First-principles data

Task: estimate the r2SCAN result for Ca2SnN2 in C2/m, monoclinic (keeping the Ca2FeN2 lattice) (remark: doubtful: the average over energy may be far from the value at the Fermi level itself, and can even change the other way).
Answer: D(E) averaged from about 0.2 eV below to about 0.2 eV above E_F 0.070 states/eV per atom

Q: What does LDA give for IrNi5 in P-62m, hexagonal?
A: The atomic volume is 10.8 Å3/atom.

Task: estimate the r2SCAN+rVV10 result for C2H8ZnN2O4Te2 in P21/c, monoclinic (external pressure of 8 GPa) (remark: doubtful).
Answer: effective mass of electrons 0.89 m_0

Q: What does HISS+SOC give for Au4Si in I4/m?
A: The computed bandgap energy is 0.00 eV.

Task: estimate the TASK result for carbon disulphide in Pnma, orthorhombic (remark: doubtful).
Answer: effective mass of electrons 1.99 m_0

Task: estimate the r2SCAN result for HfTa3C4 in C2/m, monoclinic.
Answer: ρ 13.99 g/cm³, mean nearest-neighbour distance 2.237 Å, lattice constant a 10.57 Å, b-axis length 3.183 Å, unit-cell edge length c 5.515 Å and conventional unit cell angle β 100.1 °

Task: estimate the PBEsol result for BaHgZn2 in R3m, rhombohedral (keeping the BaMgZn2 lattice).
Answer: D(E) averaged from about 0.2 eV below to about 0.2 eV above E_F 0.760 states/eV per atom and mean magnitude of the group velocity on the Fermi surface 4.558 10⁵ m/s

Q: What does MACE-MPA-0 (machine-learned potential) give for GaAlSb2 in Cm?
A: The Hill-averaged shear modulus G_H is 25.70 GPa, the Young's modulus (Voigt–Reuss–Hill average) is 66.03 GPa, the isotropic Poisson ratio (VRH) is 0.284, the Vickers hardness H_V from an empirical formula is 3.881 GPa, the polycrystalline longitudinal sound velocity is 4.243 km s⁻¹ and the v_t (polycrystal) is 2.329 km s⁻¹.
In experiments on Al0.5Ga0.5Sb (alloy, F-43m), the Knoop hardness is 3.29 GPa (polycrystal).